Calculated properties

| Formula | System | Theory | Remark | ΔE‡ from the separately adsorbed reactants [eV] |
|---|---|---|---|---|
| reaction MoCp2* + H* → Mo(Cp)* + CpH* on Mo(110) | - | optB88-vdW//rev-vdW-DF2 | the same calculation in rev-vdW-DF2 missed its lab check; the saddle is only one stage's, and another may be higher; DFT didn't follow the whole path | 1.53 |
| NH₃* + O* → NH₂* + OH* on Ru(101̄5) | - | rev-vdW-DF2 | this method missed its lab check | 1.00 |
| the reaction NiCp(NO)* + H* → Ni(NO)* + CpH* on Al/Ni-terminated NiAl(110) | - | RPBE//rev-vdW-DF2 | the saddle is only one stage's, and another may be higher; DFT didn't follow the whole path | 1.83 |
| the reaction acac* + HCOOH* → Hacac* + HCOO* on Rh(211) | Hacac: acetylacetone (enol), acac: acetylacetonate | rev-vdW-DF2 | this method missed its lab check; the saddle has no imaginary mode on a rigid slab; the barrier may be too low, as DFT didn't follow the whole path; the saddle is mainly another motion than the bond's breaking | 0.13 |
| CH₃CH₂C(O)CHCCHCH* + O* → CH₃CH₂C(O)CHCCHC* + OH* on Ir(211) | - | rev-vdW-DF2 | this method missed its lab check | 1.66 |
| Langmuir–Hinshelwood step Al(CH₃CH(CH₂)CH₃)2* + TiCl₄* → Al(CH₃CH(CH₂)CH₃)2Cl* + TiCl₃* on the Al-terminated Al₃Ti(110) slab | - | rev-vdW-DF2 | this method missed its lab check; further bonds break past the saddle | 0.62 |
| reaction W(OH)F₄* + H* → WF₄* + H₂O* on Si-terminated tetragonal WSi₂(112) | - | rev-vdW-DF2 | this method missed its lab check; only an estimate, as no saddle converged | 2.35 |
| adsorbed NH₃ + adsorbed I → adsorbed NH₂ + adsorbed HI on Ru/Si-terminated CsCl-type RuSi(110) | - | rev-vdW-DF2 | this method missed its lab check | 1.89 |
| reaction of adsorbed Al(CH₃)₂Cl with adsorbed TiCl₄ to give adsorbed Al(CH₃)₂Cl₂ and adsorbed TiCl₃ on Al-terminated γ-TiAl(110) | - | RPBE//rev-vdW-DF2 | may include the slab's own magnetism; only an estimate, as no saddle converged | 0.65 |
| the reaction Al(CH3)3* + TaI5* → Al(CH3)3I* + TaI4* on Al-terminated Al3Ta(110) | - | rev-vdW-DF2 | this method missed its lab check; only an estimate, as no saddle converged; further bonds break past the saddle | 0.37 |
| C₂H₅* + O* → C₂H₄* + OH* on Cu(111) | - | rev-vdW-DF2 | this method missed its lab check | 0.58 |